1. ordered W$_{0.5}$Mo$_{0.5}$Se$_2$, 2D sheet, +1% biaxial strain in its plane: WC electron affinity (EA) 3.84 eV
2. SnI$_2$, 2D sheet: HSE06@PBE electron affinity (EA) 3.51 eV
3. ZnCl2, sheet: LAK electron affinity (EA) 2.85 eV
4. GeSnS2Se2, sheet, +2.4% uniaxial strain along a shortest lattice vector, other dimensions held: DFT-PBEsol electron affinity (EA) 5.66 eV
5. GeSb$_2$SeTe$_3$, 2D sheet, -0.5% uniaxial strain along a shortest lattice vector: DFT (LDA) (remark: doubtful) electron affinity (EA) 4.94 eV
6. TiS$_2$, 2D sheet: PBE+SOC electron affinity (EA) 5.75 eV
7. Hf3S5Te, sheet, +6% biaxial strain in its plane: DFT (r2SCAN) (remark: doubtful) electron affinity (EA) 4.77 eV
8. Sn$_2$Ge$_2$SSe$_3$, 2D sheet, -0.5% biaxial strain in its plane: rev-vdW-DF2 (remark: doubtful) electron affinity (EA) 3.44 eV
9. GaS, sheet: DFT-PBEsol electron affinity (EA) 3.66 eV
10. GeScSbTe$_4$, 2D sheet: DFT-PBEsol (remark: doubtful) electron affinity (EA) 5.03 eV
11. In$_2$PBr, 2D sheet, -1.2% biaxial strain in its plane: HSE06@PBE electron affinity (EA) 5.08 eV
12. AlIn$_4$GaTe$_3$Se$_3$, 2D sheet: DFT-PBEsol (remark: doubtful) electron affinity (EA) 3.87 eV
13. GaSbSeTe$_2$, 2D sheet: hybrid DFT (HSE06) electron affinity (EA) 4.17 eV
14. PbSeO$_3$, 2D sheet, +1.5% biaxial strain in its plane: DFT (LDA) electron affinity (EA) 2.67 eV
15. Sn2NBr, sheet: DFT (r2SCAN) electron affinity (EA) 4.68 eV
16. Ba$_3$ICl$_5$, 2D sheet: revPBE (remark: doubtful) electron affinity (EA) 1.95 eV
17. Sb$_2$SeTe$_2$, 2D sheet, +1.5% biaxial strain in its plane: hybrid DFT (HSE06) (remark: doubtful) electron affinity (EA) 4.24 eV
18. ordered Mg$_{0.5}$Zn$_{0.5}$Br$_2$, 2D sheet, on the lattice of MgCdBr4: DFT (LDA) electron affinity (EA) 3.95 eV
19. As$_2$Se$_3$, 2D sheet: WC electron affinity (EA) 4.41 eV
20. Sn2ZrPtS4Se4, sheet, +3% uniaxial strain in its plane, at right angles to a shortest lattice vector: PBE0@PBE electron affinity (EA) 5.15 eV
21. SnPbSSe, 2D sheet, +1.5% biaxial strain in its plane: HSE06@PBE (remark: doubtful) electron affinity (EA) 3.24 eV
22. Hf$_2$N$_2$FBr, 2D sheet: DFT-PBEsol (remark: doubtful) electron affinity (EA) 3.90 eV
23. TiSnS$_4$, 2D sheet, -2.4% biaxial strain in its plane: DFT (r2SCAN) electron affinity (EA) 6.36 eV
24. W$_2$MoS$_3$Se$_3$, 2D sheet, +3.6% uniaxial strain in its plane, at right angles to a shortest lattice vector: DFT-PBEsol (remark: doubtful) electron affinity (EA) 3.86 eV